wurtzite AlN (space group P63mc), Li on Al's site, charge +1, spin 3/2, about C3v symmetry, nucleus: N with 4 Al at 1.87 to 1.94 Å, 3.13 Å from the atom with the most spin by DD-PBE0 on HSE06 geometries -> ¹⁴N Fermi contact hyperfine constant 0.48 MHz, ¹⁴N dipolar HFCC A_dip (A∥ = A_iso + 2A_dip) 0.26 MHz, e²Qq/h (¹⁴N) 0.29 MHz, Voronoi atomic spin population ρ 0.026 electrons